First-principles data

r²SCAN+SOC run on δ-WN [No. 187], biaxial ε_∥ = -1%, (10-10) plane finished: near-Fermi-level density of states (DOS, window half-width ≈ 0.2 eV) = 0.499 states/eV per atom, average band velocity magnitude at E_F = 6.946 10⁵ m/s
r2SCAN run on MgO2 [Pa-3] finished: arithmetic mean of the Voigt and Reuss shear moduli = 95.33 GPa, polycrystalline Young's modulus (Hill) = 235.0 GPa, elastic stiffness c11 = 275.2 GPa, elastic stiffness c12 = 82.12 GPa, elastic stiffness c44 = 94.53 GPa
MS2 run on NbZrMo4 [No. 216] finished: atomic volume = 18 A^3/atom
vdW-DF-C09 run on CsAuF6 [No. 148], biaxial ε_∥ = -3%, (10-10) plane finished: atomic volume = 15 A^3/atom
RPA@r²SCAN run on Mg2BiSbO6 [No. 148] finished: enthalpy of formation = -2.1 eV/atom
PET-OMAD-S+D3(BJ) (machine-learned potential) run on ZrOHI [R-3m], at 8 GPa (remark: without LO-TO splitting) finished: ω_max(Γ) = 1382 cm^-1
HSE06 run on LaSc2In3Te6 [Cm] (remark: doubtful) finished: conduction-band effective mass = 0.43 m_e
PET-OMat-S (machine-learned potential) run on Fe4Sn3 [No. 139] (remark: doubtful: the cell is unstable against strain in DFT) finished: elastic stiffness c44 = 2.85 GPa, Voigt-Reuss-Hill Poisson ratio ν_VRH = 0.363